Simulation summary

Ac1 Cs2 La1 Se4 (P2/m) by HSE (remark: doubtful) → me* 0.52 m_0
ordered Sc0.5In0.5N (C2/m) by BLYP → me* 0.45 m_0
Cl1 Cu1 O2 Sr2 (R-3m) by r2SCAN+rVV10 (remark: doubtful) → me* 0.67 m_0
CdZn7S5Se3 (P3m1) by AM05 → me* 0.14 m_0
Zn6TaV3O16 (Cm) by r2SCAN+D3(BJ)-ATM (remark: doubtful) → me* 4.10 m_0
Hg1 Pb3 S1 Te3 (Pm) by DFT-LDA (remark: doubtful) → me* 0.30 m_0
Ag3 C6 Li1 Na2 (R32) by r²SCAN → me* 0.41 m_0
ordered Sn0.1Si0.9 (I-4) by GFN1-xTB (tight binding) (remark: doubtful) → me* 0.39 m_0
Ca2 Ge1 O4 (Fddd) by GGA-PBEsol → me* 0.42 m_0
Ca3 O9 Sr1 Ta2 (P63/m) by r2SCAN+D3(BJ) → me* 2.02 m_0
Cs2ZnPbCl6 (Fm-3m) by GGA-PBEsol → me* 0.33 m_0
Cd4SnS5 (Imm2) by r²SCAN (remark: doubtful) → me* 0.63 m_0
B1 Li2 O4 Sc1 (I-4) by GGA-PBEsol → me* 1.16 m_0
LaSb2O4I (P4/mmm) by GGA-PBEsol → me* 0.18 m_0
Ga5P4As (R3m) by HSE → me* 0.31 m_0
ordered Cd0.8Hg0.2Te (Imm2) by GGA-PBEsol → me* 0.03 m_0
InB3N4 (Cm) by HSE → me* 0.44 m_0
YScV2O8 (I-4) by GGA-PBEsol → me* 2.08 m_0
ordered Cd0.75Zn0.25Te (Pmm2) by r²SCAN → me* 0.10 m_0
CsBe2Cl5 (C2) by r²SCAN → me* 0.49 m_0
MgLuCuP2 (P3m1) by r²SCAN (remark: doubtful: the gap is so narrow that the bands may be inverted) → me* 0.39 m_0
Ba1 Mg1 O8 Si2 Zn2 (P-3) by DFT-LDA → me* 0.38 m_0
ordered NaAuSe1.5S0.5 (Amm2) by HSE → me* 0.59 m_0
Sc2 Te3 (R-3c) by r²SCAN (remark: doubtful) → me* 0.75 m_0